First-principles data

Compound & Space group & System & Theory & Remark & Result \\
\hline
rhombohedral WNb$_2$HfC$_3$ & R3m, rhombohedral & - & PET-OMat-S (machine-learned potential) & - & elastic constant C44 32.69 GPa; Poisson's ratio (Hill average) 0.353 \\
delta-WC & - & +1.5% biaxial strain in the (11-20) plane, other dimensions held & DFT (LDA) & - & density of states within about 0.2 eV of the Fermi level 0.148 states/eV per atom; energy relative to the unstrained cell 14.59 meV/atom; mean in-plane stress, positive in tension 15.09 GPa \\
tetragonal InMnZr$_2$ & P4/mmm, tetragonal & - & vdW-DF2 & - & calculated band gap 0.00 eV \\
AmOBr & - & 2D sheet, +1.5% biaxial strain in its plane & DFT-r2SCAN & doubtful & lowest optical phonon at the zone centre (negative if imaginary) 59.47 cm⁻¹ \\
orthorhombic PtCoRhTa & Pmmm, orthorhombic & +1% uniaxial strain along [001], other dimensions held & PBEsol+DMFT & - & calculated band gap 0.00 eV \\
TlAgCdS2 & P2/c & on the lattice of KAgCdS2 & DFT (LDA) & - & mean electron mass 0.36 m_e \\
ordered Zn₀.₅Cd₀.₅S₀.₂₅Se₀.₂₅Te₀.₅ & Amm2, no. 38 & -2.4% biaxial strain in the (001) plane, other dimensions held & DFT-PBEsol & - & mean distance to the nearest neighbour 2.467 Å; shortest distance from S to its first shell of neighbours 2.371 Å; longest distance from S to its first shell of neighbours 2.510 Å \\
zincblende BeTe & - & +2.4% uniaxial strain along [110] & PET-MAD-S 1.6 (machine-learned potential) & - & volume 23.0 Å³/atom \\